Calculated properties

crystal	system	functional	remark	result
surface reaction CH3CO_ads → CH3_ads + CO_ads over Mo(111)	-	rev-vdW-DF2	not checked against measurements	energy change of the surface reaction, each species adsorbed on its own -0.37 eV
clean Ru(0001) surface	reaction SiMe3(NMe2) → SiMe3* + NMe2* (SiMe3(NMe2) = (dimethylamino)trimethylsilane), 1.01 nm² of surface per supercell	r2SCAN+rVV10	not checked against measurements	reaction energy with the products still adsorbed and the surface annealed, referenced to the separated reactants -2.14 eV